Simulation summary

formula & symmetry & functional & remark & E_f [eV per atom] & observed \\
\hline
Ti3VO8 & C2/m & r²SCAN & doubtful: it includes the strain energy of another functional's geometry & -3.13 & - \\
NaTi3Se6 & P-3m1 & PBE+D3(BJ) & - & -1.16 & - \\
InGaMgO4 & R3m & r²SCAN & doubtful: it includes the strain energy of another functional's geometry & -2.29 & - \\
BaCaRuO4 & I4mm & vdW-DF-cx & doubtful: it includes the strain energy of another functional's geometry & -2.21 & - \\
Mn3Ru3In2C2 & P4mm & GGA-PBE & doubtful: it includes the strain energy of another functional's geometry & 0.02 & - \\
WNiAu & P6_3/mmc & GGA-PBE & - & 0.14 & - \\
ordered Mg0.5Zn0.5Se & Pmn2_1 & r²SCAN & doubtful: it includes the strain energy of another functional's geometry & -1.14 & - \\
BiSbTe3 & Cc & WC & doubtful: it includes the strain energy of another functional's geometry & -0.02 & - \\
SrPbHf2O6 & P4_2/mcm & LDA & - & -3.44 & - \\
TiSSe & P3m1 & r²SCAN & doubtful: it includes the strain energy of another functional's geometry & -1.39 & - \\
WSTe & R3m & r2SCAN+D3(BJ) & - & -0.47 & - \\
rock-salt SiC & Fm-3m & rev-vdW-DF2 & - & 0.45 & SiC (phase not stated): formation enthalpy -65.3 kJ/mol (298 K) \\
PbCdSSe & Amm2 & r2SCAN+rVV10 & doubtful: it includes the strain energy of another functional's geometry & -0.49 & - \\
Sr3Zr2O7 & I4/mmm & SCAN & doubtful: it includes the strain energy of another functional's geometry & -3.54 & - \\
Mg3SbH3 & Pm-3m & GGA-PBEsol & - & 0.23 & - \\
CoPtSn4 & P4/mmm & r2SCAN+rVV10 & doubtful: it includes the strain energy of another functional's geometry & -0.26 & - \\
Ni4GeSi3 & R3 & LDA & - & -0.42 & - \\
Cr2CN & P4/mmm & GGA-PBEsol & not the ground state & -0.18 & - \\
MnCdTe2 & R3m & GGA-PBEsol & not the ground state & -0.13 & - \\
Co5Ni2Cu & P3m1 & LDA & - & 0.02 & - \\
Al3As2Sb & Imm2 & GGA-PBE & doubtful: it includes the strain energy of another functional's geometry & -0.36 & - \\
Ni2AuInSb & P3m1 & WC & - & -0.11 & - \\
ordered Ta0.4Nb0.6N & Cm & GGA-PBE & - & -1.17 & - \\
In2ClI & Amm2 & revPBE & doubtful: it includes the strain energy of another functional's geometry & -0.62 & - \\